LDA run on NiSi2 [Fm-3m], +1.8% shear strain between [001] and [110] finished: density of states within about 0.2 eV of the Fermi energy = 0.296 states/eV per atom, average Fermi velocity = 6.646 10⁵ m/s
r2SCAN run on Sn2S3Te [P3m1] finished: density of states within about 0.2 eV of the Fermi energy = 0.218 states/eV per atom
PBEsol run on Mn3FePd3Ni [Imm2], uniaxial [100] strain of -3% (remark: not the ground state) finished: density of states within about 0.2 eV of the Fermi energy = 0.824 states/eV per atom, electron spin polarization in an energy window around E_F = -53.63 %, largest atomic spin magnetic moment = 3.590 Bohr magnetons, strain energy = 3.331 meV atom⁻¹, longitudinal stress in uniaxial tension (+) or compression (−) = -2.644 GPa
PBEsol run on Sc2RuFeO6 [R3] finished: density of states within about 0.2 eV of the Fermi energy = 0.596 states/eV per atom, electron spin polarization in an energy window around E_F = 26.54 %, largest atomic spin magnetic moment = 3.540 Bohr magnetons
PBE run on RuCu3 [P4/mmm] finished: density of states within about 0.2 eV of the Fermi energy = 0.799 states/eV per atom, average Fermi velocity = 4.235 10⁵ m/s
PBE run on ordered In0.5Al0.5Sb [R-3m] finished: density of states within about 0.2 eV of the Fermi energy = 0.568 states/eV per atom, average Fermi velocity = 7.938 10⁵ m/s
PBE run on MgCuZnO3 [P3m1], on the lattice of MgCdZnO3 finished: density of states within about 0.2 eV of the Fermi energy = 0.538 states/eV per atom, electron spin polarization in an energy window around E_F = -63.98 %, largest atomic spin magnetic moment = 0.531 Bohr magnetons
r2SCAN run on IrPtGe2 [Pmn21], +1.6% biaxial strain in the (001) plane finished: density of states within about 0.2 eV of the Fermi energy = 0.147 states/eV per atom, strain energy = 7.578 meV atom⁻¹, average in-plane normal stress (+ tensile, − compressive) = 4.781 GPa
r2SCAN run on MoSnTe4 [P-6m2], on the lattice of MoVTe4 finished: density of states within about 0.2 eV of the Fermi energy = 0.371 states/eV per atom
PBE run on Al2GaNAs2 [P3m1], lattice parameters set to Al2GaNP2 values finished: density of states within about 0.2 eV of the Fermi energy = 0.084 states/eV per atom
PBEsol run on HfNb3N4 [R-3m], at a pressure of 8 GPa finished: density of states within about 0.2 eV of the Fermi energy = 0.382 states/eV per atom
SCAN run on diamond cubic tin, uniaxial [001] strain of -1.6% finished: density of states within about 0.2 eV of the Fermi energy = 0.098 states/eV per atom
LDA run on PdTaNbS6, atomically thin sheet finished: density of states within about 0.2 eV of the Fermi energy = 0.157 states/eV per atom
PBE run on TiW [Cmmm], uniaxial [001] strain of +1.2% finished: density of states within about 0.2 eV of the Fermi energy = 1.427 states/eV per atom, average Fermi velocity = 3.921 10⁵ m/s, strain energy = 1.195 meV atom⁻¹, longitudinal stress in uniaxial tension (+) or compression (−) = 2.218 GPa
SCAN run on InAuSb2 [P3m1] finished: density of states within about 0.2 eV of the Fermi energy = 0.525 states/eV per atom, average Fermi velocity = 6.568 10⁵ m/s
r2SCAN run on cubic yttrium trihydride, +2.4% (001) biaxial strain, out-of-plane dimension fixed (remark: doubtful) finished: density of states within about 0.2 eV of the Fermi energy = 0.053 states/eV per atom